Ce4 Se3 Zn1 in Pm-3m by r2SCAN+rVV10 => V/N 27.4 Å³/atom
La2 N1 Se1 in R-3m by r2SCAN => 400–700 nm absorption cross section per volume of a sphere in water in the small-particle limit 8.1 μm²/μm³, 700–1350 nm absorption cross section per volume of a sphere in water in the small-particle limit 22 μm²/μm³